Calculated properties

At the HSE06 level, Nb6Fe7 (R-3m) (at 2 GPa) shows a N(E) within ~0.4 eV of EF of 0.603 states/eV per atom, a near-EF spin polarization of 24.72 % and a largest local magnetic moment (spin contribution) of 2.919 μ_B.
According to WC, AgHSe (Cc, No. 9) has an electron effective mass m* of 0.19 mₑ.
At the PBEsol level, Pd4PtFeMn4 (P4mm, No. 99) (remark: not the ground state) shows a single-crystal elastic constant C13 of 157.0 GPa, a single-crystal elastic constant C33 of 202.0 GPa, a single-crystal elastic constant C44 of 105.6 GPa, a largest local magnetic moment (spin contribution) of 3.943 μ_B, an isotropic Poisson ratio (VRH) of 0.334 and a longitudinal sound speed in the polycrystalline material of 4.896 km s⁻¹.
At the r2SCAN+SOC level, CoV (Pm-3m, No. 221) (+3% axial strain in the [111] direction) shows a N(E) within ~0.2 eV of EF of 0.537 states/eV per atom, a largest local magnetic moment (spin contribution) of 1.486 μ_B and a maximum on-site orbital magnetic moment (absolute value) of 0.039 μ_B.